Calculated properties

scalar-relativistic r²SCAN gives an isolated pair of neutral Ar and La atoms (lowest electronic state found, relative to the separate atoms) (remark: not checked against measurements) an interaction energy (0.25 Å apart) of 10372.8 eV, an interaction energy (0.3 Å apart) of 6735.6 eV, an interaction energy (0.35 Å apart) of 4536.5 eV, an interaction energy (0.4 Å apart) of 3189.1 eV, an interaction energy (0.45 Å apart) of 2323.6 eV and an interaction energy (0.5 Å apart) of 1733.5 eV.
scalar-relativistic Hartree-Fock predicts that a single gas-phase pair of neutral Li and Ta atoms (lowest electronic state found, relative to the separated-atom limit) (remark: not checked against measurements) has an interaction energy (0.4 Å apart) of 689.7 eV, an interaction energy (0.45 Å apart) of 496.4 eV, an interaction energy (0.5 Å apart) of 364.0 eV and an interaction energy (0.6 Å apart) of 206.7 eV.
scalar-relativistic CCSD(T) gives the Tl + Tl system (two neutral atoms in free space) (lowest electronic state found, relative to the separated-atom limit) (remark: not checked against measurements; lacks spin-orbit coupling, which matters here) an interaction energy (2 Å apart) of 5.137 eV, an interaction energy (2.2 Å apart) of 1.501 eV, an interaction energy (2.4 Å apart) of -0.064 eV and an interaction energy (2.6 Å apart) of -0.683 eV.
scalar-relativistic r²SCAN predicts that a single gas-phase pair of neutral Be and Ar atoms (lowest electronic state found, relative to the separated-atom limit) (remark: not checked against measurements) has an interaction energy (3.5 Å apart) of 0.025 eV.
scalar-relativistic MP2 gives a single gas-phase pair of neutral Li and Mo atoms (lowest electronic state found, relative to the separated-atom limit) (remark: not checked against measurements) an interaction energy (0.8 Å apart) of 66.69 eV, an interaction energy (0.9 Å apart) of 42.58 eV, an interaction energy (1 Å apart) of 27.35 eV, an interaction energy (1.1 Å apart) of 17.83 eV, an interaction energy (1.2 Å apart) of 11.99 eV and an interaction energy (1.3 Å apart) of 8.359 eV.
scalar-relativistic Hartree-Fock gives a single gas-phase pair of neutral Ni and Zr atoms (lowest electronic state found, relative to the separated-atom limit) (remark: not checked against measurements) an interaction energy (0.25 Å apart) of 11334.5 eV, an interaction energy (0.3 Å apart) of 7334.5 eV, an interaction energy (0.35 Å apart) of 4893.9 eV, an interaction energy (0.4 Å apart) of 3416.8 eV, an interaction energy (0.45 Å apart) of 2438.4 eV and an interaction energy (0.5 Å apart) of 1777.5 eV.
scalar-relativistic r²SCAN predicts that a single gas-phase pair of neutral Cl and Bi atoms (lowest electronic state found, relative to the separated-atom limit) (remark: not checked against measurements) has an interaction energy (0.7 Å apart) of 695.3 eV, an interaction energy (0.8 Å apart) of 425.6 eV and an interaction energy (0.9 Å apart) of 270.1 eV.
scalar-relativistic Hartree-Fock predicts that an isolated pair of neutral Rh and Au atoms (lowest electronic state found, relative to the separate atoms) (remark: not checked against measurements) has an interaction energy (0.4 Å apart) of 7995.6 eV, an interaction energy (0.45 Å apart) of 5554.4 eV, an interaction energy (0.5 Å apart) of 3965.1 eV, an interaction energy (0.6 Å apart) of 2176.5 eV, an interaction energy (0.7 Å apart) of 1255.5 eV and an interaction energy (0.8 Å apart) of 734.2 eV.
scalar-relativistic CCSD(T) gives a single gas-phase pair of neutral Li and Ti atoms (lowest electronic state found, relative to the separated-atom limit) (remark: not checked against measurements) an interaction energy (2.2 Å apart) of 0.026 eV.
scalar-relativistic r²SCAN gives a single gas-phase pair of neutral Mn and Pt atoms (lowest electronic state found, relative to the separated-atom limit) (remark: not checked against measurements; lacks spin-orbit coupling, which matters here) an interaction energy (1 Å apart) of 145.1 eV, an interaction energy (1.1 Å apart) of 88.09 eV, an interaction energy (1.2 Å apart) of 53.65 eV, an interaction energy (1.3 Å apart) of 32.52 eV, an interaction energy (1.4 Å apart) of 19.44 eV and an interaction energy (1.5 Å apart) of 10.53 eV.
scalar-relativistic ωB97M-V gives an isolated pair of neutral Na and Se atoms (lowest electronic state found, relative to the separate atoms) (remark: not checked against measurements) an interaction energy (0.5 Å apart) of 763.6 eV, an interaction energy (0.6 Å apart) of 448.7 eV, an interaction energy (0.7 Å apart) of 265.1 eV, an interaction energy (0.8 Å apart) of 156.9 eV, an interaction energy (0.9 Å apart) of 95.64 eV and an interaction energy (1 Å apart) of 60.49 eV.
scalar-relativistic CCSD(T) gives a single gas-phase pair of neutral Ge and Sr atoms (lowest electronic state found, relative to the separated-atom limit) (remark: not checked against measurements) an interaction energy (0.9 Å apart) of 227.2 eV, an interaction energy (1 Å apart) of 149.4 eV, an interaction energy (1.1 Å apart) of 100.1 eV, an interaction energy (1.2 Å apart) of 67.51 eV, an interaction energy (1.3 Å apart) of 45.71 eV and an interaction energy (1.4 Å apart) of 31.09 eV.
scalar-relativistic PBE0 gives an isolated pair of neutral S and Os atoms (lowest electronic state found, relative to the separate atoms) (remark: not checked against measurements) an interaction energy (0.3 Å apart) of 7127.4 eV, an interaction energy (0.35 Å apart) of 4773.7 eV, an interaction energy (0.4 Å apart) of 3307.1 eV, an interaction energy (0.45 Å apart) of 2334.9 eV, an interaction energy (0.5 Å apart) of 1678.7 eV and an interaction energy (0.6 Å apart) of 925.0 eV.
scalar-relativistic MP2 gives a single gas-phase pair of neutral Se and Te atoms (lowest electronic state found, relative to the separated-atom limit) (remark: not checked against measurements) an interaction energy (2.2 Å apart) of -2.984 eV.
scalar-relativistic ωB97M-V gives a single gas-phase pair of neutral H and B atoms (lowest electronic state found, relative to the separated-atom limit) (remark: not checked against measurements) an interaction energy (0.05 Å apart) of 1125.5 eV, an interaction energy (0.07 Å apart) of 733.1 eV, an interaction energy (0.1 Å apart) of 452.6 eV, an interaction energy (0.125 Å apart) of 329.9 eV, an interaction energy (0.15 Å apart) of 252.6 eV and an interaction energy (0.2 Å apart) of 162.3 eV.
scalar-relativistic Hartree-Fock gives an isolated pair of neutral Ge and Bi atoms (lowest electronic state found, relative to the separate atoms) (remark: not checked against measurements) an interaction energy (0.8 Å apart) of 600.2 eV, an interaction energy (0.9 Å apart) of 369.6 eV and an interaction energy (1 Å apart) of 229.8 eV.